When Cu-site Ge in delafossite AlCuO2 (R-3m, rhombohedral) (1 out of 7) is calculated with r2SCAN meta-GGA, the substitution energy E_sub is 1.28 eV.

We ran r²SCAN+rVV10 on a 2D slab of SrGe2I6 (C2/m, monoclinic) (1-layer) and found that its EA is 3.68 eV.

When CsIn5S8 (C2/m) is calculated with mBJ, the calculated largest Eg near the Fermi energy is 2.514 eV and the calculated gap between the highest occupied and lowest unoccupied levels is 2.514 eV.

When Ni substituting for In in Ti3InS6 (R-3) (1 in 4) is calculated with r²SCAN+rVV10, the DOS near EF (about ±0.4 eV) is 0.563 states/eV per atom.

When Pd4Ru2Os (C2/m, monoclinic) is calculated with DFT-LDA (remark: doubtful: it includes the strain energy of another functional's geometry), the enthalpy of mixing ΔH_mix from the C2/m end members Os3Pd4 and Ru3Pd4 is -8.114 meV/atom.

We ran rMS-RPBEl on the (001) surface of PtSbAs (P213) (6.2 Å film) (remark: doubtful: it includes the strain energy of another functional's geometry) and found that its surface energy γ is 0.82 J/m^2.

When Y substituting for Zr in a sheet of ZrSnSe4 (1 in 4) is calculated with DFT (PBEsol), the calculated largest Eg near the Fermi energy is 0.477 eV and the calculated gap between the highest occupied and lowest unoccupied levels is 0.000 eV.

When the V2TiN (100) surface (P4/nmm, tetragonal) (6.0-Å-thick slab) is calculated with r²SCAN+D3(BJ)-ATM, the calculated electronic band gap is 0.00 eV.

We ran r2SCAN meta-GGA on the Cu3Ba2Se2O2 (100) surface (I4/mmm, tetragonal) (4.0-Å-thick slab) and found that its surface energy γ is 0.69 J/m^2.

When a neutral missing Al atom (6-fold site) in SnAl5Sr5 (P-6m2, hexagonal) (44-atom host supercell, chemical potentials taken from the elemental phases) is calculated with MACE-MPA-0 (machine-learned potential), the E_f is 1.45 eV.

We ran r2SCAN meta-GGA on a neutral missing F atom (site 1 of 2) in Nb2F5 (Im-3m, cubic) (42 atoms/cell) (remark: doubtful: the average over energy may be far from the value at the Fermi level itself, and can even change the other way) and found that its DOS near EF (about ±0.4 eV) is 0.132 states/eV per atom.

We ran DFT (PBEsol) on Ge-site P (site 5 of 5) in Ge5Si3C6 (Cm, monoclinic) (1 out of 20) (remark: doubtful: it relaxed to a cell whose proportions differ from the given one's by over 8%) and found that its substitution energy E_sub is 0.15 eV.

We ran r2SCAN meta-GGA on the Ga2IrBa (10-10) surface (P6_3/mmc, hexagonal) (11.1-Å-thick slab) and found that its calculated electronic band gap is 0.00 eV.

When a 2D slab of PbLu2Cl2 (R-3m, rhombohedral) (number of layers: 3) is calculated with DFT-LDA, the DOS near EF (about ±0.2 eV) is 0.209 states/eV per atom.

We ran r2SCAN meta-GGA on a neutral missing O atom (next to 3 Al and 1 Li) in spinel Al5LiO8 (56 atoms/cell) and found that its mean radial displacement of the defect's first coordination shell (positive outward) is -0.029 Å and its maximum displacement of a host atom from its unrelaxed position is 0.150 Å.

When the CdYCsBr6 (11-20) surface (P312, trigonal) (14.3-Å-thick slab) is calculated with HSE06 hybrid DFT, the surface energy γ is 0.13 J/m^2.

When the Al3B2As5 (11-20) surface (R3m, rhombohedral) (7.5-Å-thick slab) is calculated with r²SCAN+D3(BJ)-ATM, the ionization energy is 5.38 eV.

We ran PBEsol+DMFT on Ni-site Fe in Mn2NiTe4 (I4_1/amd, tetragonal) (1 out of 4) and found that its highest long-lived on-site d-electron moment in the paramagnetic (PM) phase is 3.075 μB and its maximum instantaneous local moment of a d shell is 3.316 μB.

When a neutral missing In atom (site 1 of 3) in GaIn3As4 (Pm, monoclinic) (32 atoms/cell) is calculated with r2SCAN meta-GGA, the mean radial displacement of the defect's first coordination shell (positive outward) is -0.274 Å and the maximum displacement of a host atom from its unrelaxed position is 0.450 Å.

When a neutral missing In atom in In2AuNa3 (Fd-3m, cubic) (24 atoms/cell) is calculated with DFT (PBEsol), the DOS near EF (about ±0.4 eV) is 0.379 states/eV per atom.

When the MoBaF6 (11-20) surface (R-3m, rhombohedral) (7.5-Å-thick slab) is calculated with DFT (PBEsol), the EA is 4.89 eV.

When O-site F (next to 2 Cu and 1 V) in V2Cu2MgO8 (C2/m, monoclinic) (1 out of 16) is calculated with DFT (PBEsol) (remark: not the ground state), the DOS near EF (about ±0.4 eV) is 0.235 states/eV per atom, the spin polarisation in the vicinity of the Fermi level is -56.70 %, the net μ_spin per cell is 2.96 μB and the largest single-site spin moment (m_max) is 0.507 μB.

We ran AM05 on Co substituting for Ru (14-fold site) in NbRu2RhAl2 (P4mm) (1 in 8) (remark: doubtful: it includes the strain energy of another functional's geometry) and found that its substitution energy E_sub is 0.40 eV.

We ran r²SCAN+rVV10+SOC on Sn5Cu6Au (Pm, monoclinic) and found that its DOS near EF (about ±0.4 eV) is 0.350 states/eV per atom.